DFT results

At the BEEF-vdW on rev-vdW-DF2 geometries level, an ordered monolayer of the carboxylic acid C13H23F3O2 (R-COOH → RCOO* + ½ H2, R = 12,12,12-trifluorododecyl) on (110) face of bare tungsten (areal density 4.72 nm⁻², 1-molecule supercell) (remark: not checked against measurements) shows a bare-surface work function Φ_0 of 5.07 eV.